orthorhombic In2PdSc (space group Cmcm), (001) facet, slab thickness = 10.9 Å by DFT-HSE06 → theoretical band gap 0.00 eV
orthorhombic Mo5WTa6 (space group Immm), (001) facet, slab thickness = 13.5 Å by DFT-HSE06 → theoretical band gap 0.00 eV
NbMoN2 (space group P63/mmc), (11-20) surface, 5.8 Å film by DFT-r2SCAN → theoretical band gap 0.00 eV
monoclinic CdZnCu4Ge2S2Se6 (space group Cm) by sX-LDA → theoretical band gap 1.09 eV
tetragonal Al4AgNi3 (space group P4/mmm), (110) facet, slab thickness = 8.1 Å by DFT (LDA) → theoretical band gap 0.00 eV
trigonal HfSc3C2S2 (space group P3m1), (11-20) facet, slab thickness = 5.1 Å by DFT-HSE06 → theoretical band gap 0.00 eV
rhombohedral Al4NiRh2 (space group R-3m), (10-11) facet, slab thickness = 14.1 Å by r²SCAN+rVV10 → theoretical band gap 0.00 eV
KTlCl2 (space group Fm-3m), (110) surface, 8.0 Å film by DFT-r2SCAN → theoretical band gap 3.84 eV
monoclinic AlCa2F8 (space group C2/m), (100) facet, slab thickness = 8.8 Å by DFT (LDA) → theoretical band gap 0.00 eV
orthorhombic NbZrCo4Ge4 (space group Cmmm) by DFT-HSE06 → theoretical band gap 0.00 eV
CdHgZn2S4 (space group I-4) by DD-RSH-CAM → theoretical band gap 2.47 eV
NbFeS5 (space group P21/m), sheet, 2 layers by DFT-HSE06 → theoretical band gap 0.00 eV
rhombohedral Al4PtSi (space group R-3m), (10-10) facet, slab thickness = 6.1 Å by DFT-HSE06 → theoretical band gap 0.00 eV
BaSeS (space group P21/m) by SCAN+rVV10 → theoretical band gap 1.31 eV
rhombohedral Al3In2P3Sb2 (space group R3m) by HLE16 (remark: doubtful: the gap is so narrow that the bands may be crossed or inverted) → theoretical band gap 0.14 eV
monoclinic AgLaCaTe3 (space group P2_1/m), (010) facet, slab thickness = 8.7 Å by HISS+SOC → theoretical band gap 1.80 eV
tetragonal Zn2HgSSe2 (space group I-4m2), (100) facet, slab thickness = 6.0 Å by N12-SX → theoretical band gap 2.06 eV
Sc4TaPN4 (space group Immm) by DFT-r2SCAN → theoretical band gap 0.00 eV
BaZn2Al5 (space group Immm), (100) surface, 10.6 Å film by r²SCAN+D3(BJ)+SOC → theoretical band gap 0.00 eV
orthorhombic In4ZnCa (space group Cmcm) by DFT-r2SCAN → theoretical band gap 0.00 eV
cubic Ti3Te (space group Pm-3n) by DFT-PBEsol → theoretical band gap 0.00 eV
orthorhombic In2PN (space group Pmc2_1) by DFT-HSE06 → theoretical band gap 0.25 eV
monoclinic AlAg2 (space group C2/c), (001) facet, slab thickness = 9.2 Å by DFT-HSE06 → theoretical band gap 0.00 eV
tetragonal InCuAg2S4 (space group I-4), (100) facet, slab thickness = 11.2 Å by DFT-HSE06 → theoretical band gap 0.00 eV